We ran r2SCAN ΔSCF on r2SCAN+rVV10 geometries on a surface Rh atom (bonded to 9 Rh, and to Cl of the adsorbate; 0.1 Å above the adsorbate-free surface's top heavy atom) beside intact adsorbed HfCl4 on adsorbate-free Rh(111) (coverage 1.01 per nm²) (remark: its lab check passed, but had no case like this) and found that its binding energy of the Rh 3d5/2 photoemission line (zero at the Fermi level, calibrated using one measured line) is 307.01 eV, its Rh 3d5/2 binding energy shift relative to the substrate peak is -0.21 eV, its initial-state component of the Rh 3d5/2 binding energy shift with respect to the substrate line is -0.31 eV and its relaxation contribution to the Rh 3d5/2 chemical shift with respect to the substrate peak is 0.10 eV.